Simulation summary

ScAl [Pm-3m], tungsten diffusion via vacancies, starting from W on Sc's site and a vacancy of Sc, whose lowest pair has W moved to Al's site
functional: optB86b-vdW on r²SCAN geometries
remark: the same calculation in r2SCAN missed its lab check
activation energy of diffusion at a fixed vacancy concentration: 1.27 eV

monoclinic HfO2 [P21/c], Si on Hf's site next to a vacancy of O, on the O site with 3 Hf neighbours at a mean 2.08 Å, net spin 0 μB at charge -2 and 1 μB at charge -3, in a metastable form at charge -2
functional: r²SCAN
remark: it has rearranged away from the named sites; one charge is never the lowest (negative U); the host also self-traps holes; from an extrapolated curve; such barriers missed their lab check, and real ones can be far lower
Marcus barrier height for hole trapping at the defect with charge -3: 1.54 eV

ZnO(0001) (wurtzite, hydroxylated, 5.6 bridging OH/nm²), surface O atom (bonded to H and Zn, and to In of the adsorbate; donating an H bond to O; 0.5 Å above the adsorbate-free surface's top heavy atom) beside the adsorbed product of the step O-InMe(dmp)* + H2O → O-In(OH)(dmp)* + CH4 (earlier: InMe2(dmp) binds at O-H and loses Me as CH4; dmp = 3-dimethylaminopropyl), coverage 0.92 per nm²
functional: PBEsol ΔSCF on r²SCAN+rVV10 geometries
remark: its lab check passed, but had no case like this; the slab has an unscreened polarization field; the slab's own field lowers the top's lines by roughly 0.2 eV against the substrate's; the product may have lower forms
BE(O 1s) relative to E_vac of the surface prior to adsorption (single-line experimental calibration): 534.11 eV
EB(O 1s) − EB(substrate O 1s): 0.58 eV

In3AlAs4 [P-43m], point defect Pt_Al, an ordered alloy
functional: r²SCAN+rVV10 with HSE06 band edges
remark: spin-orbit coupling matters here, and is left out; less sure for a partly filled d or f shell; a lower state may be missing
(1+/0) donor level above the valence band: 0.41 eV
(1+/0) donor level below the conduction band: 0.63 eV
(0/1−) acceptor level above the valence band: 0.89 eV
(0/1−) acceptor level below the conduction band: 0.14 eV

amorphous indium gallium zinc oxide with an atomic ratio of In:Ga:Zn = 1:1:2, Zn atom (bonded to 4 O; 3.72 Å from the defect) at interstitial H (charge +1; as a hydroxyl; nearest metals Ga at 2.4 Å, Zn at 2.5 Å, Ga at 2.7 Å, Zn at 2.8 Å and In at 2.9 Å)
functional: LAK on r²SCAN geometries
remark: such values missed their lab check; a learned potential made the glass
electric quadrupole interaction constant C_Q(⁶⁷Zn): 22.6 MHz

amorphous indium gallium zinc oxide with an atomic ratio of In:Ga:Zn = 10:1:1, O atom (bonded to 4 In; 3.31 Å from the defect) at an O vacancy holding one H (charge +1; as H on metal; the missing O was bonded to 2 Ga and 1 Zn; nearest metals Ga at 1.8 Å, Zn at 1.9 Å, Ga at 2.8 Å, Ga at 3.2 Å and In at 3.5 Å)
functional: LAK on r²SCAN geometries
remark: such values missed their lab check; a learned potential made the glass
nuclear quadrupole coupling constant C_Q of ¹⁷O: 1.77 MHz

Si2H6/Si-terminated Mo3Si(110) with an Br precoverage of 7.4 nm⁻², 1.35 nm² cell
functional: rev-vdW-DF2
r_max(Si–H), adsorbate-internal bonds: 1.50 Å
r(Si–Si) within the adsorbate: 2.35 Å

α-cristobalite SiO2(101) with 4.9 single silanols per nm², reaction O-VCl3* + H2O → O-VCl2(OH)* + HCl (co-reactant's ligand exchange; following O-H* + VCl4 → O-VCl3* + HCl; the grafted V is bonded to one O and one OH of the surface), 1.63 nm² cell
functional: transition-state theory on HSE06-D3(BJ)//r²SCAN+rVV10 with a ωB97M-V cluster correction
remark: r2SCAN+rVV10 missed its lab check on barriers; the products lie above the transition state
log10[k(400 °C)/s⁻¹], starting from the adsorbed state: 6.8

metathesis reaction HfF4 + Ga(CH3)3 → Hf(CH3)F3 + Ga(CH3)2F in the gas phase
functional: collision-limit rate theory on r²SCAN-D4//ωB97X-D3(BJ)
remark: not checked against measurements; no saddle was found, and the real rate may be far lower
decadic logarithm of an upper limit on the reaction rate constant in cm³ per molecule per second at 100 °C in the high-pressure limit: -19.8
decadic logarithm of an upper limit on the reaction rate constant in cm³ per molecule per second at 200 °C in the high-pressure limit: -17.3
decadic logarithm of an upper limit on the reaction rate constant in cm³ per molecule per second at 300 °C in the high-pressure limit: -15.7
decadic logarithm of an upper limit on the reaction rate constant in cm³ per molecule per second at 400 °C in the high-pressure limit: -14.6

cuprous oxide (Cu2O) [Pn-3m], point defect Zn_Cu, charge -1, atom: Cu with 2 O at 1.89 Å and 1 Zn at 2.48 Å, 2.5 Å from the defect
functional: HSE06 ΔSCF on r²SCAN geometries
remark: such values missed their lab check, which had only other elements; less sure, as charge may have moved towards the hole
change in copper 2p binding energy from its perfect-crystal value: -1.41 eV

bare monoclinic-phase ZrO2 (-111) substrate, Cl atom (bonded to Si, and to Zr of the surface; one of 3 alike) of intact adsorbed Si2Cl6, coverage 0.75 per nm²
functional: HSE06 ΔSCF on r²SCAN+rVV10 geometries
remark: its lab check passed, but had no case like this; at best metastable, as a reacted form is lower
BE(Cl 2p3/2) relative to E_vac of the surface prior to adsorption (single-line experimental calibration): 204.66 eV

In vacancy near the interface of Al2O3 on In-terminated InP(001), 3.5 Å into the InP from interface 1, the upper cation-terminated (001) face of InP against Al2O3, at a site bonded to 4 P
functional: HSE06
remark: one site in one model; this method missed its lab check
P-31 Fermi contact hyperfine constant A_iso of the most spin-polarized atom, charge state -2: 261.8 MHz

reaction Ru(cymene)(tmm)* + O* → Ru(cyclo[C(CH(CH3)2)CHCHC(CH2)CHCH])(tmm)* + OH* on Ru(0001) precovered with 7.5 O per nm², 1.59 nm² cell, cymene: p-cymene, tmm: trimethylenemethane
functional: rev-vdW-DF2
stretched C-H bond length in the TS geometry (bond breaking): 1.70 Å
H-O bond length in the transition state (forming bond): 1.06 Å
TS imaginary mode frequency with a frozen slab (absolute value): 124 cm⁻¹
transition-state net Bader charge of the adsorbate: -0.34 e
ZPE difference between transition state and initial state: -0.10 eV

SiH2I2 adsorbed on Ni-terminated δ-Ni2Si(100) (axes b < a < c) precovered with 5.7 I per nm², 1.05 nm² cell
functional: rev-vdW-DF2
remark: an adsorbed state may be short-lived
net Bader charge of the adsorbate: 0.05 e
ΔΦ_ads: -0.01 eV
maximum harmonic vibrational wavenumber of the adsorbate: 2187 cm⁻¹

4H-silicon carbide [P6_3mc], C_Si–Mg_Si pair, 4H polytype, charge +1, Cs symmetry, local vibrational mode: the 2nd highest of 4
functional: PBEsol at r²SCAN's lattice
remark: the ground state's spin is unsure; may lie within the host's longitudinal optical band
harmonic frequency: 984 cm⁻¹

aluminum nitride (AlN), Ge_Al–Zn_Al pair, charge +1, spin 1/2, about C1 symmetry, nucleus: N with 3 Al at 1.90 Å and 1 Zn at 2.22 Å, with the most spin
functional: r²SCAN on HSE06 geometries
remark: in a test radical the isotropic part was over 25% off the all-electron value
¹⁴N isotropic hyperfine coupling constant: 31.9 MHz
nitrogen-14 anisotropic hyperfine parameter (A∥ − a)/2: 25.7 MHz

Si–C bond scission in Si(OH)3-CH3, a molecular model of low-k organosilicate glass, via acidic hydrolysis with H3O⁺ in water, 6 further explicit waters, etchant at 1 mol/L, dissociative path
functional: ωB97M-V/SMD//B3LYP-D4
remark: this method missed its lab check; no saddle was found, so a constrained structure stands in for it; probably too high, as the hydronium must stay beside the bond
electronic energy of the third transition state relative to the separated reactants (Si-O forms and 3 H transfers): 96.9 kJ/mol

dissociation of adsorbed Al(N(CH3)2)3F into adsorbed Al(N(CH3)2)3 and adsorbed F on Al-terminated D0₂₃-ZrAl3(110)
functional: optB88-vdW//rev-vdW-DF2
remark: the same calculation in rev-vdW-DF2 missed its lab check
transition-state energy relative to the adsorbed reactant: 0.56 eV

HfO2/SiO2/Si0.75Ge0.25(001) (channel strained to Si), Si atom (bonded to 3 Si at 2.36 to 2.39 Å and 1 Ge at 2.48 Å; 3.7 Å from the defect's centre; 7.4 Å into the Si0.75Ge0.25 from the Si0.75Ge0.25/SiO2 interface at the channel's upper face) at a Si vacancy (charge -1; spin moment 1 μB; 7.3 Å into the Si0.75Ge0.25 from the Si0.75Ge0.25/SiO2 interface at the channel's upper face) in a stack
functional: HSE06
remark: one small model of the interface; the alloy is an ordered stand-in
IAO partial charge on Si in the ground state: 0.01 e

the sublimation HgI2(s) → HgI2(g), layered structure, space group I41/amd, 8 formula units per primitive cell
functional: rev-vdW-DF2
remark: this method missed its lab check on differences between like compounds; probably too high, as the crystal has no thermal expansion or disorder
S_gas − S_solid at 298 K and 1 bar: 152 J/(mol K)

hexagonal lanthanum oxide [P-3m1], Hf_La–V_La pair, charge -1, spin 1/2, about C1 symmetry, nucleus: La with 7 O at 2.32 to 2.89 Å, 2.65 Å from the atom with the most spin
functional: DD-PBE0 on HSE06 geometries
remark: this charge is never the stable one; not fully relaxed
local spin population from Voronoi analysis: -0.003 electrons

MgZn7Se8 [F-43m], point defect C_Se, an ordered alloy, on the 16e site with 3 Zn + 1 Mg neighbours at a mean 2.47 Å
functional: DD-RSH-CAM
zero-phonon line for electron capture in charge state 0: 2.16 eV
relaxation energy E_rel (electron capture, initial charge 0): 0.59 eV
average vibrational quantum for electron capture by a centre of charge 0: 33 meV
HR factor S, lower limit (e⁻ capture, charge state 0): 18.1
classical activation energy for non-radiative electron capture by a centre of charge 0: 1.04 eV
peak emission energy Eem for electron capture at charge 0 (if radiative): 1.57 eV

a shorted capacitor of polar (Pca21) Hf0.5Zr0.5O2 (001) between Ti-ended TiN(111) electrodes, 8 cation planes thick, ordered alloy, rock-salt TiN strained to fit the film, abrupt single-domain model, polarization counted from cubic fluorite, with 1/2 N added for each outermost cation at its top interface, at the bottom electrode
functional: RPBE on r²SCAN+rVV10 geometries
remark: the same calculation in r2SCAN+rVV10 missed its lab check; a band edge is near the Fermi level in r2SCAN+rVV10, so carriers may spill into the film; electrons in the film probably pin an interface's barrier; includes any change in the interface's bonding
electron barrier change ΔΦn upon polarization switching (away from the electrode minus toward it): 0.44 eV

NH2/NH-terminated β-Si3N4(0001) (6.0 NH2 nm⁻², 6.0 NH nm⁻²), band of the N-H stretch of NH bonded to two Si (one mode per cell) at the reacting site after the step N-H* + HfBr4 → N-HfBr3* + HBr, 1.5 nm² cell
functional: PBEsol
remark: the product may have lower forms
average length of the stretching bonds: 1.025 Å

tantalum nitride (TaN) [P-62m], point defect Zn_Ta, the lowest of the inequivalent sites
functional: r²SCAN
Bader charge on Zn: 0.92 e
Zn site moment, m(Zn): 0 μB
defect relaxation volume: -1.1 Å^3
shortest Zn-N interatomic distance: 2.03 Å

otherwise bare Ge(001)-(2×1), reaction Si2H5* → SiH2* + SiH3* (decomposition of an adsorbed fragment; the group's SiH3 moves to a surface Ge atom that is three or more bonds from its site, and its Si atom bonds to a surface Ge atom that is two bonds from its site) at the two atoms of one dimer (Ge-Si2H5 and Ge-H), 2.56 nm² cell
functional: HSE06-D3(BJ)//r²SCAN+rVV10
remark: not checked against measurements; the reference surface relaxed to a lower form
best-site reaction energy to the product, among the sites sampled: -0.30 eV

gallium arsenide (GaAs), Ga_As–Mg_Ga pair, in its lowest form at each charge
functional: HSE06
remark: a charge isn't stable at this strain
ΔEf at -2% biaxial strain in the (001) plane, lowest-energy defect orientation, q = +3, EF = E_VBM: 454 meV
ΔEf at +2% biaxial strain in the (001) plane, lowest-energy defect orientation, q = +3, EF = E_VBM: 145 meV
formation energy at -1% strain under [110] uniaxial stress relative to the unstrained crystal, charge state +3, energetically most favourable orientation, Fermi level at the valence band maximum: 232 meV
formation energy at +1% strain under [110] uniaxial stress relative to the unstrained crystal, charge state +3, energetically most favourable orientation, Fermi level at the valence band maximum: 37 meV

CH3C(CH3)C(CH3)CH3(a) → CH3C(CH2)C(CH3)CH3(a) + H(a) on RuAl(110)-Al/Ru
functional: optB88-vdW//rev-vdW-DF2
remark: not checked against measurements
energy of reaction with all species adsorbed separately: -0.45 eV

clean Ni(111), ordered monolayer of the alkyne C14H26 (R-C≡CH → RCC* + ½ H2, R = dodecyl), 3.85 molecules per nm², 1 per cell
functional: rev-vdW-DF2
remark: not checked against measurements; uncertain by about 0.2 μB
FM slab spin moment difference, coated minus uncoated: -1.3 μB per molecule

Ga2O3 in the amorphous state, Ga atom (neighbours O at 1.91, 1.91, 1.92 and 1.99 Å; H at 1.64 Å; nearest metal Ga at 2.75 Å; 1.64 Å from the defect) at an O vacancy with one H 2.6 Å away (charge -1; as H on metal; the missing O was bonded to 4 Ga; the metals nearest to the vacant site are Ga at 1.5 Å, Ga at 1.8 Å, Ga at 2.3 Å, Ga at 2.3 Å and Ga at 3.3 Å)
functional: r²SCAN ΔSCF
remark: not checked against measurements; a learned potential made the glass; metals trap two of the electrons; without the cell's charged background, about 0.2 eV higher per unit of positive charge
Ga 2p core-level binding energy shift relative to the Ga average in the defect-free film: -0.27 eV

Hf(NH)Br* → HfBr* + NH* on Hf/N-terminated HfN(100)
functional: r²SCAN+rVV10//rev-vdW-DF2
remark: this method puts whole depositions too far uphill
energy of reaction with all species adsorbed separately: 2.30 eV

bare RuO2(110), ordered monolayer of the amine C18H39N (R-NH2 → RNH2*, R = octadecyl), 2.55 molecules per nm², 1 per cell
functional: rev-vdW-DF2
remark: not checked against measurements; r2SCAN+rVV10's magnetism here may be an artefact; without spin, though the layer may be magnetic
average reaction energy per adsorbate (uncoated surface and gas as reference, negative = favourable): -3.54 eV
reaction energy per unit area relative to the uncoated surface and gas-phase molecules (negative = favorable): -9.0 eV/nm²